Task: estimate the r2SCAN+U result for CoPtF6 (space group P-31c).
Answer: mean phonon frequency (Co) 212 cm-1, mean phonon frequency (Pt) 196 cm-1 and mean phonon frequency (F) 339 cm-1

Q: What does DFT (r2SCAN) give for ZnS (space group P63mc)?
A: The mean phonon frequency (Zn) is 152 cm-1 and the mean phonon frequency (S) is 275 cm-1.

Q: What does r2SCAN+rVV10 give for Ag2In2Te3Se (space group C2)?
A: The mean phonon frequency (Ag) is 77 cm-1, the mean phonon frequency (In) is 116 cm-1, the mean phonon frequency (Te) is 109 cm-1 and the mean phonon frequency (Se) is 144 cm-1.

Task: estimate the r2SCAN+rVV10 result for SnInAgSe4 (space group I-4, tetragonal).
Answer: mean phonon frequency (Ag) 75 cm-1, mean phonon frequency (In) 121 cm-1, mean phonon frequency (Sn) 143 cm-1 and mean phonon frequency (Se) 142 cm-1